CuIr$_3$Y$_2$Si$_4$ in #115 by r²SCAN => occupation n_3p per Si atom 2.9, centre of gravity of the occupied Si 3p states with respect to the Fermi energy -4.08 eV
C8H6Br2O2 in P21/c by r2SCAN+rVV10 => occupation n_2p per C atom 2.7, occupied C 2p band center relative to the valence band maximum -4.56 eV, occupation n_1s per H atom 0.6, occupied H 1s band center relative to the valence band maximum -5.72 eV, occupation n_2p per O atom 4.7, occupied O 2p band center relative to the valence band maximum -3.99 eV
PdCdSr$_3$O$_6$ in #167 by r²SCAN => occupation n_4d per Cd atom 9.9, occupied Cd 4d band center relative to the valence band maximum -6.97 eV, occupation n_4d per Pd atom 7.9, occupied Pd 4d band center relative to the valence band maximum -3.72 eV, occupation n_2p per O atom 5.2, occupied O 2p band center relative to the valence band maximum -2.05 eV
Al$_3$CuSc$_4$ in #123 by r²SCAN => occupation n_3d per Sc atom 1.9, centre of gravity of the occupied Sc 3d states with respect to the Fermi energy -1.77 eV, occupation n_3d per Cu atom 9.7, centre of gravity of the occupied Cu 3d states with respect to the Fermi energy -3.33 eV, occupation n_3p per Al atom 2.5, centre of gravity of the occupied Al 3p states with respect to the Fermi energy -2.50 eV
Pt$_5$Ba$_2$B$_4$ in #12 by r²SCAN => occupation n_5p per Ba atom 6.0, centre of gravity of the occupied Ba 5p states with respect to the Fermi energy -13.38 eV, occupation n_5d per Pt atom 8.9, centre of gravity of the occupied Pt 5d states with respect to the Fermi energy -3.57 eV, occupation n_2p per B atom 2.7, centre of gravity of the occupied B 2p states with respect to the Fermi energy -4.74 eV
C$_{12}$H$_{12}$CoN$_{10}$O$_2$S$_2$ in #14 by r2SCAN+rVV10 => occupation n_3d per Co atom 7.2, occupied Co 3d band center relative to the valence band maximum -2.04 eV, occupation n_2p per C atom 2.3, occupied C 2p band center relative to the valence band maximum -6.24 eV, occupation n_2p per O atom 5.0, occupied O 2p band center relative to the valence band maximum -5.85 eV
InPtY$_4$Ge$_4$ in #12 by r²SCAN => occupation n_5p per In atom 2.1, centre of gravity of the occupied In 5p states with respect to the Fermi energy -3.26 eV, occupation n_4s per Ge atom 1.3, centre of gravity of the occupied Ge 4s states with respect to the Fermi energy -9.10 eV, occupation n_4p per Ge atom 3.0, centre of gravity of the occupied Ge 4p states with respect to the Fermi energy -3.16 eV
Mn$_2$CoSr$_8$N$_8$ in #12 by r²SCAN => occupation n_3d per Co atom 7.6, centre of gravity of the occupied Co 3d states with respect to the Fermi energy -2.14 eV, occupation n_3d per Mn atom 5.4, centre of gravity of the occupied Mn 3d states with respect to the Fermi energy -3.08 eV, occupation n_2p per N atom 4.5, centre of gravity of the occupied N 2p states with respect to the Fermi energy -3.13 eV